compound, case, functional, remark, result
AlN, "gallium substitutional on aluminum neighboring the aluminum vacancy, -2 charge state, S = 1/2, symmetry close to Cs", r²SCAN on HSE06 geometries, -, net spin on all the Al atoms 0.00 electrons; net spin on all the Ga atoms 0.00 electrons; net spin on all the N atoms 1.00 electrons
substrate-free MoS₂ monolayer with sulfur vacancies on 1/16 of its top-face S sites and adsorbed W(CO)₆, "intact molecule, surface coverage 0.72 nm^-2", r²SCAN+rVV10, "at best metastable, as a reacted form is lower in r2SCAN+rVV10", net Bader charge on the adsorbate -0.03 e; vacuum level shift on adsorption -0.04 eV